DFT results

compound	space group	theory	E above hull [meV per atom]	crystal binding energy relative to isolated atoms [eV per atom]	density [g cm⁻³]
C36H26S4	P-1	r2SCAN+rVV10	181	5.26	1.49